With DFT (LDA), we obtain for the (11-20) ordered AlP0.75As0.25 surface [R3m] (d_slab = 9.8 Å) a CBM depth below vacuum of 4.8 eV.
Calculations on B_C (next to 3 Hf, 1 Nb and 2 Ta) in ordered HfTa0.5Nb0.5C2 [P2/m] (with 12.5% boron) with DFT-PBEsol yield an a-axis lattice constant of 5.548 Å, a b-axis length of 3.204 Å, a c-axis length of 5.567 Å, a mean distance between the dopant and its 6 nearest neighbours of 2.283 Å and a ΔV_atom/V_atom of 1.133 %.
With MACE-MPA-0+D3(BJ) (machine-learned potential), we obtain for Mg substituting for In (next to 2 As and 2 Sb) in In2Al2AsSb3 [Pmm2] (1 in 8) an energy of substitution of -0.4 eV.
With PBE+D3(BJ), we obtain for a sheet of Ga2TeSe [R3m] (2 layers) a mean nearest-neighbor separation of 2.518 Å, a distance between the outermost atomic planes of 13.01 Å and a mean spacing of neighbouring layers of 8.097 Å.